Formula  System  Theory  Remark  Result
reduced-density amorphous InGaZnO₄ (ρ = 4.75 g cm⁻³)  In atom (neighbours O at 2.08, 2.10, 2.11, 2.12 and 2.27 Å; nearest metal Zn at 3.00 Å), quenched sample no. 8, free of defects  LAK ΔSCF on r2SCAN geometries  not checked against measurements; a learned potential made the glass  In 3d chemical shift in binding energy, referenced to the average of all In sites in the defect-free film -0.13 eV
a-In–Ga–Zn–O with cation ratio In:Ga:Zn = 5:1:3  In atom (with a share of the trapped electrons; neighbours O at 2.12, 2.33 and 2.40 Å; H at 2.43 Å; nearest metal In at 2.84 Å; 1.89 Å from the defect) at an O vacancy holding one H (charge -1; as H on metal; the missing O was bonded to 3 In and 1 Zn; nearest metals In at 1.9 Å, Zn at 2.3 Å, In at 2.3 Å, In at 2.5 Å and In at 3.7 Å)  HSE06 ΔSCF on r2SCAN geometries  not checked against measurements; a learned potential made the glass; it may ionize in a larger cell; metals trap two of the electrons, and in HSE06 such forms are almost never as stable as charge +1; without the cell's charged background, about 0.2 eV higher per unit of positive charge  In 3d chemical shift in binding energy, referenced to the average of all In sites in the defect-free film -0.40 eV
amorphous In-Ga-Zn oxide (In:Ga:Zn = 3:1:2)  In atom (with a share of the trapped electrons; neighbours O at 2.09, 2.23 and 2.27 Å; nearest metal In at 2.90 Å; 3.72 Å from the defect) at interstitial H (charge -1; as a hydroxyl; nearest metals Zn at 2.3 Å, Ga at 2.4 Å, Zn at 2.7 Å, In at 2.8 Å and Ga at 2.8 Å)  r2SCAN ΔSCF  not checked against measurements; a learned potential made the glass; it may ionize in a larger cell; metals trap two of the electrons, and in HSE06 such forms are almost never as stable as charge +1; includes a lasting rearrangement of the glass; without the cell's charged background, about 0.2 eV higher per unit of positive charge  In 3d chemical shift in binding energy, referenced to the average of all In sites in the defect-free film -0.38 eV
a-In–Ga–Zn–O with cation ratio In:Ga:Zn = 10:1:1  In atom (with a share of the trapped electrons; neighbours O at 2.08, 2.09, 2.18 and 2.25 Å; nearest metal In at 3.03 Å; 5.25 Å from the defect) at interstitial H (charge -1; as a hydroxyl; nearest metals In at 2.6 Å, In at 2.6 Å, In at 2.8 Å, In at 2.9 Å and In at 3.0 Å)  r2SCAN ΔSCF  not checked against measurements; a learned potential made the glass; it may ionize in a larger cell; metals trap two of the electrons, and in HSE06 such forms are almost never as stable as charge +1; includes a lasting rearrangement of the glass; without the cell's charged background, about 0.2 eV higher per unit of positive charge  In 3d chemical shift in binding energy, referenced to the average of all In sites in the defect-free film -0.12 eV
a-In–Ga–Zn–O with cation ratio In:Ga:Zn = 4:1:1  In atom (with a share of the trapped electrons; neighbours O at 2.11, 2.23, 2.27 and 2.32 Å; nearest metal Zn at 2.53 Å; 2.53 Å from the defect) at interstitial H (charge -1; as a hydroxyl; nearest metals Zn at 2.3 Å, In at 2.5 Å, In at 2.6 Å, In at 2.6 Å and In at 2.8 Å)  HSE06 ΔSCF on r2SCAN geometries  not checked against measurements; a learned potential made the glass; it may ionize in a larger cell; metals trap two of the electrons, and in HSE06 such forms are almost never as stable as charge +1; without the cell's charged background, about 0.2 eV higher per unit of positive charge  In 3d chemical shift in binding energy, referenced to the average of all In sites in the defect-free film -0.69 eV
amorphous In₂O₃  In atom (neighbours O at 2.04, 2.14, 2.18, 2.19 and 2.20 Å; nearest metal In at 3.23 Å; 2.89 Å from the defect) at interstitial H (charge +1; as a hydroxyl; nearest metals In at 2.5 Å, In at 2.5 Å, In at 2.7 Å, In at 2.8 Å and In at 2.9 Å)  r2SCAN ΔSCF  not checked against measurements; a learned potential made the glass; without the cell's charged background, about 0.2 eV higher per unit of positive charge  In 3d chemical shift in binding energy, referenced to the average of all In sites in the defect-free film 0.56 eV
amorphous InGaZnO₄ capped with amorphous SiO₂  In atom (bonded to 5 O at 1.99 to 2.34 Å; 2.9 Å from the defect's centre; 0.5 Å into the amorphous SiO2 from the interface) at an O vacancy with added Cl (charge +1; 0.6 Å into the amorphous InGaZnO4 from the interface) in a stack  HSE06 ΔSCF  atoms' shifts narrowly missed their lab check; one small model of the interface; includes a wider rearrangement of the stack; includes this model's interface dipole  ΔBE(In 3d) vs. the interior mean of defect-free amorphous InGaZnO₄ 0.50 eV
amorphous InGaZn₄O₇ capped with amorphous Al₂O₃  In atom (bonded to 6 O at 2.15 to 2.49 Å; 3.1 Å from the defect's centre; 0.7 Å into the amorphous InGaZn4O7 from the interface) at an O vacancy with added 2 F (charge 0; 0.9 Å into the amorphous Al2O3 from the interface) in a stack  PBEsol ΔSCF on HSE06 geometries  atoms' shifts narrowly missed their lab check; one small model of the interface  ΔBE(In 3d) vs. the interior mean of defect-free amorphous InGaZn₄O₇ 0.55 eV; initial-state term of the In 3d XPS chemical shift, measured from the mean peak position within the amorphous InGaZn₄O₇ layer of the model without the defect 0.48 eV; final-state contribution to the In 3d core-level shift relative to the mean line inside defect-free amorphous InGaZn₄O₇ 0.07 eV
amorphous In-Ga-Zn oxide (In:Ga:Zn = 2:1:1)  In atom (neighbours O at 2.02, 2.08, 2.12, 2.13 and 2.15 Å; nearest metal In at 3.12 Å), defect-free, quenched sample 7  r2SCAN ΔSCF  not checked against measurements; a learned potential made the glass  In 3d chemical shift in binding energy, referenced to the average of all In sites in the defect-free film -0.12 eV
indium gallium oxide (amorphous, 3 In per 1 Ga)  In atom (with a share of the trapped electrons; neighbours O at 2.10, 2.14 and 2.19 Å; nearest metal Ga at 2.64 Å; 2.02 Å from the defect) at an O vacancy (charge 0; the missing O was bonded to 1 In and 2 Ga; nearest metals Ga at 2.0 Å, In at 2.0 Å, Ga at 2.7 Å, Ga at 3.2 Å and In at 3.5 Å)  LAK ΔSCF on r2SCAN geometries  not checked against measurements; a learned potential made the glass  In 3d chemical shift in binding energy, referenced to the average of all In sites in the defect-free film -0.57 eV
a-In–Ga–Zn–O with cation ratio In:Ga:Zn = 3:1:1  In atom (with a share of the trapped electrons; neighbours O at 2.08, 2.14, 2.23 and 2.28 Å; nearest metal In at 2.76 Å; 2.11 Å from the defect) at an O vacancy holding one H (charge -1; as H on metal; the missing O was bonded to 2 In and 1 Zn; nearest metals In at 1.6 Å, In at 2.1 Å, In at 2.2 Å, Zn at 2.6 Å and Zn at 3.1 Å)  LAK ΔSCF on r2SCAN geometries  not checked against measurements; a learned potential made the glass; it may ionize in a larger cell; metals trap two of the electrons, and in HSE06 such forms are almost never as stable as charge +1; without the cell's charged background, about 0.2 eV higher per unit of positive charge  In 3d chemical shift in binding energy, referenced to the average of all In sites in the defect-free film -0.43 eV